Computed values

At the r²SCAN level, BaPt2Cu (R-3m) shows a ρ of 10.40 g cm⁻³, an energy above the convex hull of competing phases of 102 meV per atom, a cohesive energy per atom of 4.87 eV/atom and a N(EF) of 0.53 per eV per atom.
According to r²SCAN, Li2MgMo6CN8 (R3m) has a ρ of 7.01 g cm⁻³, an energy above the convex hull of competing phases of 33 meV per atom, a cohesive energy per atom of 5.43 eV/atom and a N(EF) of 0.19 per eV per atom.
At the r²SCAN level, garnet-type Na3Li3Fe2F12 shows a ρ of 3.07 g cm⁻³, an energy above the convex hull of competing phases of -9 meV per atom and a cohesive energy per atom of 4.33 eV/atom. Experimentally, it has a density of 2.995 g/cm³ (garnet, powder, experimental density, not X-ray).
At the r2SCAN+U level, perovskite LuCrO3 shows a ρ of 8.58 g cm⁻³ and an energy above the convex hull of competing phases of -33 meV per atom.
At the r²SCAN level, Ba4Tc6O19 (I23) shows a ρ of 5.81 g cm⁻³, an energy above the convex hull of competing phases of 55 meV per atom and a cohesive energy per atom of 5.55 eV/atom.
At the r2SCAN+U level, BaCr2VO6 (C2/m) shows a ρ of 4.64 g cm⁻³ and an energy above the convex hull of competing phases of 62 meV per atom.
At the r²SCAN level, BaAgCrTeO6 (F-43m) shows a ρ of 7.04 g cm⁻³, an energy above the convex hull of competing phases of 193 meV per atom and a cohesive energy per atom of 4.45 eV/atom.
At the r²SCAN level, PrZn3P3 (P6_3/mmc) shows a ρ of 5.05 g cm⁻³ and an energy above the convex hull of competing phases of -22 meV per atom.
According to r²SCAN, MgZnC (F-43m) has a ρ of 4.67 g cm⁻³ and a cohesive energy per atom of 3.30 eV/atom.
At the r²SCAN level, KLuW2O8 (P-3m1) shows a ρ of 5.34 g cm⁻³ and a cohesive energy per atom of 6.36 eV/atom.
At the r2SCAN+rVV10 level, Na3Li2SrNbNiAs4 (P1) shows a ρ of 4.16 g cm⁻³, an energy above the convex hull of competing phases of 38 meV per atom and a cohesive energy per atom of 3.45 eV/atom.
According to r²SCAN, CsAsTeO6 (P312) has a ρ of 4.76 g cm⁻³, an energy above the convex hull of competing phases of -48 meV per atom and a cohesive energy per atom of 3.93 eV/atom.
At the PBEsol level, Ti5RhSb3 (P6_3/mcm) shows a ρ of 7.48 g cm⁻³, an energy above the convex hull of competing phases of 56 meV per atom and a N(EF) of 0.98 per eV per atom.
According to r2SCAN+U, Ca2Tm2Cu5O10 (P2_1/c) has a ρ of 6.55 g cm⁻³ and an energy above the convex hull of competing phases of 42 meV per atom.
According to r²SCAN, LiAgCdSnSe4 (I-4) has a ρ of 5.07 g cm⁻³, an energy above the convex hull of competing phases of -6 meV per atom and a cohesive energy per atom of 3.04 eV/atom.
According to r²SCAN, Na2LaTcO6 (P21) has a ρ of 4.84 g cm⁻³, an energy above the convex hull of competing phases of 0 meV per atom and a cohesive energy per atom of 5.19 eV/atom.
At the r²SCAN level, HoTm6S8 (Fm-3m) shows a ρ of 7.55 g cm⁻³, an energy above the convex hull of competing phases of 3 meV per atom and a N(EF) of 0.30 per eV per atom.
At the r²SCAN level, Pd16Se7 (I-43m) shows a ρ of 9.45 g cm⁻³, an energy above the convex hull of competing phases of 22 meV per atom, a cohesive energy per atom of 3.86 eV/atom and a N(EF) of 0.69 per eV per atom.
At the r²SCAN level, Co3AlO6 (R3) shows a ρ of 5.67 g cm⁻³ and a cohesive energy per atom of 5.19 eV/atom.
According to r2SCAN+rVV10, BeNH (P-3m1) has a ρ of 1.93 g cm⁻³, an energy above the convex hull of competing phases of 97 meV per atom and a cohesive energy per atom of 4.49 eV/atom.
According to r²SCAN, LiLa2VO6 (P2_1/c) has a ρ of 6.13 g cm⁻³ and a cohesive energy per atom of 6.30 eV/atom.
According to r²SCAN, MgIn3N4 (P-43m) has a ρ of 5.88 g cm⁻³, an energy above the convex hull of competing phases of 196 meV per atom, a cohesive energy per atom of 3.58 eV/atom and a N(EF) of 0.51 per eV per atom.
At the r²SCAN level, MnAl3N4 (P-43m) shows a ρ of 3.70 g cm⁻³, an energy above the convex hull of competing phases of 164 meV per atom, a cohesive energy per atom of 5.35 eV/atom and a N(EF) of 0.39 per eV per atom.
At the PBEsol level, Sc3NbP4 (P6_3/mmc) shows a ρ of 4.22 g cm⁻³, an energy above the convex hull of competing phases of 38 meV per atom and a N(EF) of 0.06 per eV per atom.